DFT results

Formula; System; Method; Strain energy per atom [meV/atom]; Mean biaxial stress (tension positive) [GPa]
211 MAX phase Ta₂AlC; -1.2% equibiaxial strain in (10-10); PET-OMAD-S (machine-learned potential); 5.046; -4.827